DFT results

crystal	space group	system	functional	remark	result	experimental value
trigonal GaAl3N3P	P3m1, #156	-	BLYP	-	density of states within about 0.4 eV of the Fermi level 0.060 states/eV per atom	-
monoclinic IrPtSi2	P21/m, #11	(0 1 0)-oriented surface, film thickness 5.4 Å	PW91	-	work function 4.86 eV	-
α-SnO	P4/nmm, #129	-	PBE+D3(BJ)	-	lattice constant a 3.838 Å; lattice constant c 4.748 Å	a = 3.796 Å (litharge type (B10))
trigonal MgYAg	P31m, #157	Sr incorporated on the Y sublattice (Sr_Y), 1 out of 9	r²SCAN+D3(BJ)-ATM	-	density of states within about 0.4 eV of the Fermi level 0.782 states/eV per atom	-
La2LuScO6	R3	-	DFT (r2SCAN)	-	volume 16.2 Å³/atom	-
monoclinic YNbO4	P2/c, #13	(0 1 0)-oriented surface, film thickness 10.8 Å	DFT (r2SCAN)	doubtful: it includes the strain energy of another functional's geometry	surface energy 1.49 J/m2	-
TiSi	-	(100) film, ~7 Å thick, outermost Ti replaced by Zr	DFT (LDA)	-	density of states within about 0.2 eV of the Fermi level 0.589 states/eV per atom	-
CdMnBr4	-	sheet	DFT-PBEsol	-	electron effective mass 0.67 m_e	-
monoclinic Zn4S3Se	Cm, #8	(0 1 0)-oriented surface, film thickness 3.8 Å	DFT-PBEsol	-	electron affinity 3.16 eV	-
hexagonal NiPtSi	P-62m, #189	-	DFT (LDA)	doubtful: it includes the strain energy of another functional's geometry	energy of mixing from Pt2Si and Ni2Si in the P-62m structure 43.96 meV/atom	-
L11 CoPt	-	(10-10)-oriented surface, film thickness 4.7 Å	MEAM (force field)	-	surface energy 2.50 J/m2	-
rhombohedral Mg2AsI	R3m, #160	(11-20)-oriented surface, film thickness 4.4 Å	DFT-PBEsol	-	mean distance to the nearest neighbour 2.563 Å; distance between the film's outermost nuclei 3.037 Å; shortest distance between two atoms 2.464 Å	-
tetragonal Sr2TiSnO6	I4/m, #87	(1 0 0)-oriented surface, film thickness 11.2 Å	DFT-PBE	doubtful: it includes the strain energy of another functional's geometry	surface energy 0.98 J/m2	-
orthorhombic TaSi2	Fddd, #70	(0 0 1)-oriented surface, film thickness 13.0 Å	PET-OMAD-S (machine-learned potential)	-	surface energy 2.20 J/m2	-
monoclinic MoReS2Se2	Cm, #8	-	PBE+D3(BJ)	-	volume 18.1 Å³/atom	-
cubic AlGa3Sb4	P-43m, #215	-	PBE+D3(BJ)	-	theoretical widest gap near the Fermi level 0.333 eV; theoretical gap between filled and empty levels 0.333 eV	-